DFT results

1. SrNiH6(11-20) surface [R-3m], 9.3 Å thick film: r²SCAN+rVV10 surface formation energy 0.8 J/m^2
2. ZnCrAlS4 [Imma], substitutional silicon on the aluminum site, 1 of 4 replaced: DFT-r2SCAN substitution energy 2.6 eV
3. Mo5Ag [C2/m]: DFT-r2SCAN E_form 0.3 eV per atom
4. CoPS(010) surface [Pmn21], 17.5 Å thick film: mBEEF (remark: doubtful: it includes the strain energy of another functional's geometry) surface formation energy 1.5 J/m^2
5. GeSi15 [R3]: r²SCAN-L (remark: doubtful) N(E) within ~0.4 eV of EF 0.103 states/eV per atom
6. MgAl2SeS3 [Cm]: DFT-r2SCAN Debye temperature ΘD from the average sound velocity 346.3 K
7. Al2SnIBr5 [P1]: SOGGA11 hole effective mass mh* harmonically averaged over directions 1.539 m_e
8. Al4PAsSb2 [P3m1], neutral antimony vacancy (site 2 of 2), supercell of 32 atoms: DFT-r2SCAN (remark: doubtful) total spin magnetic moment of the cell 0.998 μ_B, max. atomic spin moment ms 0.134 μ_B
9. Pd6SnBi2 [Cm], substitutional arsenic on the tin site, 1 of 4 replaced: DFT-r2SCAN N(E) within ~0.4 eV of EF 0.357 states/eV per atom
10. Cr2Co5NiS8 [I-4m2]: DFT-PBEsol atomic volume 16 Å³/atom
11. Hf2TiSSe5 [P3m1]: HSE12s+SOC calculated largest Eg near the Fermi energy 0.470 eV, calculated highest occupied to lowest unoccupied eigenvalue gap 0.470 eV
12. Sn4S3Se4Te [R3m], neutral tellurium antisite on the tin site (next to 3 S and 3 Se), 24-atom cell, chemical potentials of the pure elements: PET-MAD-S 1.6 (machine-learned potential) formation enthalpy 1.4 eV